First-principles data

GGA-PBEsol run on AlTlPAs(11-20) in P3m1, 4.1 Å film finished: surface energy γ = 0.49 J/m²
GGA-PBEsol run on vacancy-ordered double perovskite cesium hexachlorostannate(IV) in Fm-3m, (110) surface, 11.0 Å film finished: surface energy γ = 0.10 J/m²
PBE+D3(BJ) run on 2H-CuGaO2 in P63/mmc, (11-20) surface, 7.4 Å film (remark: doubtful: it includes the strain energy of another functional's geometry) finished: surface energy γ = 1.29 J/m²
SevenNet-0 (machine-learned potential) run on MgPb intermetallic in Pmma, (100) surface, 16.0 Å film finished: surface energy γ = 0.26 J/m²
GGA-PBEsol run on LiMg2Ag intermetallic in Fm-3m, (110) surface, 9.4 Å film (remark: doubtful: it includes the strain energy of another functional's geometry) finished: surface energy γ = 0.96 J/m²
revPBE run on YTaO4 in I-4m2, (100) surface, 8.0 Å film finished: surface energy γ = 0.53 J/m²
PBE+D3(BJ) run on wurtzite magnesium selenide(11-20), 4.2 Å film (remark: doubtful: it includes the strain energy of another functional's geometry) finished: surface energy γ = 0.54 J/m²
revPBE+D3(BJ) run on In2Ga2AlP5 (indium gallium aluminum phosphide) in R3m, (11-20) surface, 4.0 Å film (remark: doubtful: it includes the strain energy of another functional's geometry) finished: surface energy γ = 0.88 J/m²
GGA-PBEsol run on titanium monosilicide (TiSi) in Cmmm, (100) surface, 10.8 Å film finished: surface energy γ = 1.75 J/m²
PET-OMat-S (machine-learned potential) run on Pb2SSe(110) in P2/m, 7.4 Å film finished: surface energy γ = 0.33 J/m²
RPBE run on Ti4CS(100) in I-4m2, 6.7 Å film (remark: doubtful: it includes the strain energy of another functional's geometry) finished: surface energy γ = 1.05 J/m²
PBE+D3(BJ) run on Cs2SnF6 in P-3m1, (11-20) surface, 6.3 Å film (remark: doubtful: it includes the strain energy of another functional's geometry) finished: surface energy γ = 0.42 J/m²
GGA-PBEsol run on Ta2MoCo9 intermetallic in R-3m, (0001) surface, 18.4 Å film finished: surface energy γ = 3.12 J/m²
RPBE run on corundum-type dirhodium trioxide(0001), 7.0 Å film (remark: doubtful: it includes the strain energy of another functional's geometry) finished: surface energy γ = 0.92 J/m²
PET-OMat-S (machine-learned potential) run on TiTa intermetallic in Cmmm, (010) surface, 13.7 Å film finished: surface energy γ = 1.81 J/m²
GGA-PBE run on Li2GeWO6 in R-3, (11-20) surface, 10.1 Å film finished: surface energy γ = 0.88 J/m²
MACE-MPA-0 (machine-learned potential) run on wurtzite zinc(II) sulfide(11-20), 7.7 Å film finished: surface energy γ = 0.39 J/m²
EAM (force field) run on W4Re intermetallic in R-3m, (0001) surface, 4.5 Å film finished: surface energy γ = 3.06 J/m²
PET-OMat-S (machine-learned potential) run on Pb4Se3Te(100) in C2/m, 21.4 Å film finished: surface energy γ = 0.39 J/m²
PET-MAD-S 1.6 (machine-learned potential) run on titanium(IV) oxide (TiO2) in Pnma, (001) surface, 18.1 Å film finished: surface energy γ = 0.84 J/m² [experimental value: TiO2 (rutile, P42/mnm): mean surface energy = 2.2 J/m² (surface enthalpy)]
GGA-PBEsol run on NiAl2 intermetallic in Immm, (001) surface, 16.0 Å film (remark: doubtful: it includes the strain energy of another functional's geometry) finished: surface energy γ = 1.82 J/m²
WC run on MgCdTe2 (magnesium cadmium telluride) in P3m1, (11-20) surface, 9.2 Å film (remark: doubtful: it includes the strain energy of another functional's geometry) finished: surface energy γ = 0.31 J/m²
PET-OMat-S (machine-learned potential) run on ZB gallium monoarsenide(110), 4.0 Å film finished: surface energy γ = 0.44 J/m² [experimental value: surface energy = 0.73 J/m² (single crystal, (110) face, indentation bend fracture)]
PET-OMat-S (machine-learned potential) run on FeRh2Ni in P-6m2, (11-20) surface, 6.5 Å film finished: surface energy γ = 2.24 J/m²
PBE+D3 run on L12-ordered Au3Cu(111), 9.2 Å film (remark: doubtful: it includes the strain energy of another functional's geometry) finished: surface energy γ = 1.62 J/m²
r²SCAN run on bismuth orthophosphate (BiPO4) in Cmcm, (001) surface, 14.4 Å film finished: surface energy γ = 0.41 J/m²
r²SCAN run on η-Zn2Mg(10-10), 4.5 Å film finished: surface energy γ = 0.94 J/m²
revPBE run on CaCd3 intermetallic in Pm-3m, (111) surface, 7.9 Å film finished: surface energy γ = 0.53 J/m²
PET-OMAD-S+D3(BJ) (machine-learned potential) run on InAl2Sb3 (indium aluminum antimonide) in P3m1, (11-20) surface, 4.4 Å film finished: surface energy γ = 0.69 J/m²
MACE-MPA-0 (machine-learned potential) run on reidite (zirconium(IV) silicate), (001) surface, 7.8 Å film finished: surface energy γ = 0.82 J/m²
GGA-PBEsol run on CaAgZn intermetallic in C2/m, (001) surface, 10.6 Å film finished: surface energy γ = 0.71 J/m²
PET-OMAD-S (machine-learned potential) run on Hf3C2N(001) in Immm, 19.4 Å film finished: surface energy γ = 4.09 J/m²